Calculated properties

Q: What does r2SCAN+rVV10 on r2SCAN geometries give for a single Ir impurity atom in fluorosilicate glass (FSG) (SiOF) with 7% F (q = +2 e, Fermi level in mid-gap, arithmetic mean over the global-minimum sites of the cells) (remark: not checked against measurements; the glass is a bond-switching model)?
A: The dissolution energy relative to bulk Ir is 7.88 eV and the E_sol vs. isolated Ir atom is 0.30 eV.

Q: What does r²SCAN give for chlorine trapped by the aluminum vacancy in Al2 Cu1 (space group #140) (Cl coordinated by 4 Al and 2 Cu, vacancy formation energy included, Cl referenced to Cl2 gas and removed Al to elemental Al) (remark: not checked against measurements)?
A: The solution energy E_sol excluding zero-point energy is 1.01 eV and the ZPE-corrected solution energy is 1.03 eV.

Task: estimate the r²SCAN result for a single Ca impurity atom in a bond-switched amorphous SiO2 network at ordinary density (q = +2 e, Fermi level in mid-gap, arithmetic mean over the global-minimum sites of the cells) (remark: not checked against measurements; the glass is a bond-switching model).
Answer: dissolution energy relative to bulk Ca -1.91 eV and E_sol vs. isolated Ca atom -4.02 eV

Q: What does PBE0-D3(BJ) on r2SCAN+rVV10 geometries give for one He atom in glassy SiO2 (deepest energy well in a single cell, centered 3.07 Å from the closest atom of the undisturbed matrix, with a closest contact of 3.07 Å between He and O) (remark: not checked against measurements; a learned potential made the glass)?
A: The solution energy (relative to the free gas, negative if bound) is -0.05 eV.

Task: estimate the PBEsol on r2SCAN geometries result for an extra Ge atom in amorphous Al2O3 (charge +3, Fermi level at mid-gap, mean over cells' lowest sites) (remark: not checked against measurements; a learned potential made the glass).
Answer: dissolution energy relative to bulk Ge 2.84 eV and E_sol vs. isolated Ge atom -1.31 eV

Q: What does DD-PBE0 on r2SCAN geometries give for an interstitial Co in porous organosilicate glass (SiCOH) (methyl:Si ratio 2:3) (q = +1 e, Fermi level in mid-gap, arithmetic mean over the global-minimum sites of the cells) (remark: not checked against measurements; the glass is a bond-switching model)?
A: The E_sol vs. isolated Co atom is -1.58 eV.

Task: estimate the r2SCAN+rVV10 result for one NH3 molecule in FSG (SiOF) with 7 at.% F (modeled as Si36F8O68) (deepest energy well in a single cell, centered 2.32 Å from the closest atom of the undisturbed matrix, with a closest contact of 2.00 Å between H and F) (remark: not checked against measurements; the glass is a bond-switching model).
Answer: solution energy (relative to the free gas, negative if bound) -0.61 eV and solution-energy zero-point correction ΔE_ZPE 0.17 eV

Task: estimate the r2SCAN+rVV10 result for one Ne atom in hydrogenated a-SiCN containing 39 atom % H (Si36N22C28H54 supercell) (deepest energy well in a single cell, centered 2.72 Å from the closest atom of the undisturbed matrix, with a closest contact of 2.73 Å between Ne and H) (remark: not checked against measurements; the glass is a bond-switching model).
Answer: solution energy (relative to the free gas, negative if bound) -0.12 eV and solution-energy zero-point correction ΔE_ZPE 0.01 eV